Calculated properties

formula	case	theory	length of the shortest iridium–iridium bond [Å]	length of the longest iridium–iridium bond [Å]	bond length between surface Ir and adsorbate Si [Å]
clean (111) surface of iridium	surface Ir atom (bonded to 9 Ir, and to Si of the adsorbate; 0.1 Å above the adsorbate-free surface's top heavy atom; one of 2 alike) beside intact adsorbed SiF2, adsorbed at a surface density of 0.98 × 10¹⁴ per cm²	r²SCAN+rVV10	2.67	2.80	2.33